{"formula": "Cu5PSe4Cl2", "sg": "Amm2, No. 38", "xc": "DFT (r2SCAN)", "nearest neighbours (P–Se) [Å]": 2.23, "nearest neighbours (Cu–Se) [Å]": 2.38, "nearest neighbours (Cu–Cl) [Å]": 2.39}
{"formula": "Ta5VSb2", "sg": "P-4m2, No. 115", "xc": "DFT (r2SCAN)", "nearest neighbours (Ta–V) [Å]": 2.59, "nearest neighbours (Ta–Ta) [Å]": 2.62, "nearest neighbours (Ta–Sb) [Å]": 2.88}
{"formula": "Tl2NiAsF6", "sg": "P-1, No. 2", "xc": "r2SCAN+U", "nearest neighbours (Ni–F) [Å]": 1.97, "nearest neighbours (As–F) [Å]": 2.03, "nearest neighbours (Tl–F) [Å]": 2.61}
{"formula": "EuAg5", "sg": "P6/mmm", "xc": "DFT (r2SCAN)", "nearest neighbours (Ag–Ag) [Å]": 2.82, "nearest neighbours (Eu–Ag) [Å]": 3.25}
{"formula": "Sb3O(PO4)3", "sg": "P21/m, No. 11", "xc": "DFT (r2SCAN)", "nearest neighbours (P–O) [Å]": 1.51, "nearest neighbours (Sb–O) [Å]": 1.92}
{"formula": "K2NaCdBr5", "sg": "Cmc21, No. 36", "xc": "r2SCAN+rVV10", "nearest neighbours (Cd–Br) [Å]": 2.60, "nearest neighbours (Na–Br) [Å]": 2.89, "nearest neighbours (K–Br) [Å]": 3.15}
{"formula": "Sr2TmNbO6", "sg": "Imm2, No. 44", "xc": "DFT (r2SCAN)", "nearest neighbours (Nb–O) [Å]": 1.95, "nearest neighbours (Tm–O) [Å]": 2.13, "nearest neighbours (Sr–O) [Å]": 2.68}
{"formula": "BaMoOF4", "sg": "Pbcm, No. 57", "xc": "r2SCAN+U", "nearest neighbours (Mo–O) [Å]": 1.91, "nearest neighbours (Mo–F) [Å]": 2.00, "nearest neighbours (Ba–F) [Å]": 2.56}
{"formula": "CaPd2Si3", "sg": "C2/m, No. 12", "xc": "DFT (r2SCAN)", "nearest neighbours (Si–Si) [Å]": 2.41, "nearest neighbours (Pd–Si) [Å]": 2.43, "nearest neighbours (Ca–Si) [Å]": 3.04, "nearest neighbours (Ca–Pd) [Å]": 3.11}
{"formula": "C15H15I2NO4S2", "sg": "P-1", "xc": "r2SCAN+rVV10", "nearest neighbours (C–H) [Å]": 1.09, "nearest neighbours (C–O) [Å]": 1.35, "nearest neighbours (C–C) [Å]": 1.37, "nearest neighbours (C–N) [Å]": 1.45, "nearest neighbours (C–S) [Å]": 1.72, "nearest neighbours (C–I) [Å]": 2.06}
{"formula": "Rb3La2NdO6", "sg": "C2/m, No. 12", "xc": "DFT (r2SCAN)", "nearest neighbours (Nd–O) [Å]": 2.43, "nearest neighbours (La–O) [Å]": 2.46, "nearest neighbours (Rb–O) [Å]": 2.97}
{"formula": "ZnCoGeO4", "sg": "Cmcm, No. 63", "xc": "r2SCAN+U", "nearest neighbours (Ge–O) [Å]": 1.74, "nearest neighbours (Zn–O) [Å]": 1.91, "nearest neighbours (Co–O) [Å]": 2.06}
{"formula": "ScAuAl", "sg": "Pnma", "xc": "DFT (r2SCAN)", "nearest neighbours (Au–Al) [Å]": 2.55, "nearest neighbours (Sc–Au) [Å]": 2.90}
{"formula": "CsCuRhF6", "sg": "Imma, No. 74", "xc": "r2SCAN+U", "nearest neighbours (Cu–F) [Å]": 1.89, "nearest neighbours (Rh–F) [Å]": 1.97, "nearest neighbours (Cs–F) [Å]": 3.06}
{"formula": "YPtGe2", "sg": "Immm, No. 71", "xc": "DFT (r2SCAN)", "nearest neighbours (Ge–Ge) [Å]": 2.38, "nearest neighbours (Pt–Ge) [Å]": 2.48, "nearest neighbours (Y–Ge) [Å]": 2.99}
{"formula": "Pd3PtGa", "sg": "Pnma, No. 62", "xc": "DFT (r2SCAN)", "nearest neighbours (Pd–Ga) [Å]": 2.55, "nearest neighbours (Pt–Ga) [Å]": 2.57}